{"formula": "Ca₄La₂Co₉Ni₄Sb", "sg": "No. 140", "xc": "r2SCAN", "heat of formation [eV atom⁻¹]": -0.2}
{"formula": "CaTiNi₂Sb₂", "sg": "No. 115", "xc": "PBE", "heat of formation [eV atom⁻¹]": -0.6}